DFT results

B2 AgMg, -1.5% (001) biaxial strain by EAM (force field) → energy relative to the unstrained cell -0.436 meV/atom, mean in-plane stress, positive in tension 0.262 GPa
Al5As2Sb3 in I-4m2, +1.5% biaxial strain in the (001) plane by SevenNet-l3i5 (machine-learned potential) → energy relative to the unstrained cell 2.536 meV/atom, mean in-plane stress, positive in tension 0.960 GPa
GeSiO4 in P21, -1.2% biaxial strain in the (100) plane by PBE → energy relative to the unstrained cell 0.961 meV/atom, mean in-plane stress, positive in tension -0.617 GPa
ordered Mo0.75W0.25S2, isolated sheet, strained +3.2% along both in-plane axes by PBE → energy relative to the unstrained cell 28.50 meV/atom, mean in-plane stress, positive in tension 4.711 N/m
Ge7Si3 in R3m, +0.8% biaxial strain in the (10-10) plane by Tersoff (force field) → energy relative to the unstrained cell 1.567 meV/atom, mean in-plane stress, positive in tension 1.419 GPa
Ge9SiSn2 in Cm, No. 8, uniaxial strain ε = +1.5% along [001] by SevenNet-l3i5 (machine-learned potential) → energy relative to the unstrained cell 1.095 meV/atom, uniaxial stress, positive in tension 0.929 GPa
rubidium hexaiodostannate (Rb2SnI6) in Fm-3m, No. 225, +2.4% (001) biaxial strain by PBE → energy relative to the unstrained cell 1.341 meV/atom, mean in-plane stress, positive in tension 0.183 GPa
W2MoS3Se3 in Cm, +0.8% biaxial strain in the (001) plane by PET-OMat-S+D3(BJ) (machine-learned potential) → energy relative to the unstrained cell 0.931 meV/atom, mean in-plane stress, positive in tension 0.985 GPa
AgCuCl2 (silver copper chloride) in P3m1, No. 156, -2.4% (0001) biaxial strain by GFN1-xTB (tight binding) → energy relative to the unstrained cell 3.885 meV/atom, mean in-plane stress, positive in tension -1.065 GPa
MoTiS4 in P-3m1, -1.5% biaxial strain in the (0001) plane by PBE+D3(BJ) → energy relative to the unstrained cell 6.843 meV/atom, mean in-plane stress, positive in tension -3.852 GPa
Hg5S3SeTe in R3m, -3% biaxial strain in the (0001) plane by PBEsol → energy relative to the unstrained cell 13.44 meV/atom, mean in-plane stress, positive in tension -2.510 GPa
ordered Mg0.2Zn0.8Se0.2Te0.8 in Imm2, No. 44, uniaxial strain ε = +2.4% along [001] by PET-MAD-S 1.6+D3(BJ) (machine-learned potential) → energy relative to the unstrained cell 2.093 meV/atom, uniaxial stress, positive in tension 1.021 GPa
wurtzite GaSb in P63mc, -2.4% uniaxial strain along [11-20] by PBEsol → energy relative to the unstrained cell 4.575 meV/atom, uniaxial stress, positive in tension -2.130 GPa
RbAgF3 (rubidium silver fluoride) in Pm-3m, No. 221, uniaxial strain ε = +1% along [111] by SevenNet-0 (machine-learned potential) → energy relative to the unstrained cell 0.134 meV/atom, uniaxial stress, positive in tension 0.237 GPa
SnGeSi3 in R3m, +2% biaxial strain in the (0001) plane, other dimensions held by MACE-MPA-0 (machine-learned potential) → energy relative to the unstrained cell 9.446 meV/atom, mean in-plane stress, positive in tension 3.046 GPa
zincblende Si0.5Ge0.5 in F-43m, No. 216, +1.5% (001) biaxial strain by PET-MAD-S 1.6 (machine-learned potential) → energy relative to the unstrained cell 3.903 meV/atom, mean in-plane stress, positive in tension 1.882 GPa
Sr2TiSnO6 (strontium titanium tin oxide) in I4/m, No. 87, -1.2% (001) biaxial strain by MACE-MPA-0 (machine-learned potential) → energy relative to the unstrained cell 3.248 meV/atom, mean in-plane stress, positive in tension -3.414 GPa
TaTi3Si4 (tantalum titanium silicide) in Pmmm, No. 47, biaxially strained by +1% in the (100) plane, cell otherwise fixed by PET-OMat-S (machine-learned potential) → energy relative to the unstrained cell 2.781 meV/atom, mean in-plane stress, positive in tension 2.886 GPa
CGeSi2 in I-42d, No. 122, +1% (001) biaxial strain by GFN1-xTB (tight binding) → energy relative to the unstrained cell 1.786 meV/atom, mean in-plane stress, positive in tension 1.757 GPa
Li-Au-Sn compound Li2AuSn in F-43m, No. 216, +1.2% (111) biaxial strain by SevenNet-l3i5 (machine-learned potential) → energy relative to the unstrained cell 1.373 meV/atom, mean in-plane stress, positive in tension 1.035 GPa
Mn-Fe-Ni compound MnFeNi6 in P4/mmm, No. 123, -0.8% (001) biaxial strain by MEAM (force field) → energy relative to the unstrained cell 1.145 meV/atom, mean in-plane stress, positive in tension -2.065 GPa
rutile GeO2 in P42/mnm, +0.5% biaxial strain in the (001) plane by r²SCAN → energy relative to the unstrained cell 0.487 meV/atom, mean in-plane stress, positive in tension 2.099 GPa
ordered Ba2Zr0.5Ti0.5SnO6 in I4/mmm, No. 139, biaxially strained by +2% in the (100) plane, cell otherwise fixed by rigid-ion Morse (force field) → energy relative to the unstrained cell 12.60 meV/atom, mean in-plane stress, positive in tension 6.923 GPa
ordered W0.5Mo0.5O3 in Imma, No. 74, biaxially strained by +3% in the (001) plane, cell otherwise fixed by PBEsol → energy relative to the unstrained cell 36.84 meV/atom, mean in-plane stress, positive in tension 13.80 GPa